First-principles data

| compound | space group | case | functional | result |
|---|---|---|---|---|
| ThTlTe2Br | P21/m | - | HSE06 | average volume per atom 40.8 Å³/atom |
| Cs2 Pd1 Se2 | Pbam | - | r²SCAN | bulk modulus B0 28 GPa |
| Cu3 Ti1 Zn4 | P4/mmm | - | HSE06 | density of states within about 0.4 eV of the Fermi energy 0.389 states/eV per atom |
| F6 Fe1 Y1 | C2/m | sheet, 2 layers thick | rVV10 | ionization potential 8.42 eV |